Simulation summary

Formula; Symmetry; System; Theory; Remark; Result
Sr2AgGa3Ge4; P-4m2, no. 115; Ga_i^{0} center, 30-atom cell; HSE; -; average DOS within approximately ±0.4 eV of the Fermi level 0.234 states/eV per atom
K2TiWN4; I-4; neutral Ti-on-W antisite, 40-atom cell, from the pure elements; r2SCAN+D3(BJ)-ATM; -; defect formation enthalpy ΔHf 2.01 eV
TaPd7; C2/m, no. 12; Va_Pd^{0} center (next to 8 Pd and 4 Ta), 32-atom cell, Pd-rich; MACE-MPA-0 (machine-learned potential); -; defect formation enthalpy ΔHf 1.66 eV
In5GaP3As3; Cm, no. 8; Ga_P^{0} center (site 1 of 3), 36-atom cell, from the pure elements; HSE; doubtful: it includes the strain energy of another functional's geometry; defect formation enthalpy ΔHf 2.71 eV
RaMnSbF; P4/nmm, no. 129; (100) surface plane, 9.0 Å film; GGA-PBEsol; not the ground state; surface formation energy 0.48 J/m²
ordered Cd0.6Zn0.4S0.6Te0.4; I-4m2, no. 119; (100) surface plane, 6.3 Å film; PET-OMat-S+D3(BJ) (machine-learned potential); -; surface formation energy 0.49 J/m²
CuAlCl4 (cuprous aluminum chloride); I-4, no. 82; Zn_Cu center, 20% Zn; TASK; -; computed E_gap (HOMO-LUMO) 2.756 eV
Mg2MnSe3; Imm2, no. 44; (100) surface plane, 8.4 Å film; HSE; not the ground state; largest on-site spin moment 4.517 μ_B
MgAgCu; P4/nmm; -; r²SCAN; -; average DOS within approximately ±0.4 eV of the Fermi level 0.267 states/eV per atom
ordered Ga0.5Al0.5As; Imm2, no. 44; (100) surface plane, 3.7 Å film; DFT-LDA; -; workfunction 5.48 eV
Zn4Se3Te; Amm2; neutral Zn-on-Te antisite, 32-atom cell; GGA-PBEsol; doubtful: the moment doesn't fit the electron count, so bands are partly filled on this k-mesh; "net μ_spin per cell 1.778 μ_B; largest on-site spin moment 0.201 μ_B"
β-NaFeO2-type magnesium silicon nitride; -; Sb_Mg center, 1 in 8; LDA+U; -; "net μ_spin per cell 0.965 μ_B; largest on-site spin moment 0.257 μ_B"
FePt2Au; R-3m; (11-20) surface, 4.1 Å film; HSE; -; workfunction 4.66 eV
Hf2WTiO8; Imm2, no. 44; -; GGA-PBEsol; -; lowest zone-centre optic mode frequency (negative when imaginary) 71.38 cm^-1
ordered Sc2Cd0.5Zn0.5O4; F-43m, no. 216; H_i^{0} center, 28-atom cell, from the pure elements; HSE; doubtful: it includes the strain energy of another functional's geometry; defect formation enthalpy ΔHf 2.48 eV
Ba2AgAu4Sb3; C222, no. 21; Pt_Au center (site 3 of 3), 1 in 12; r²SCAN; -; "lattice parameter along the a axis 6.839 Å; unit cell dimension b 6.820 Å; cell length c 11.07 Å; mean dopant–neighbour distance over the 5 closest atoms 2.686 Å; per-atom volume change ΔV/V0 -0.834 %"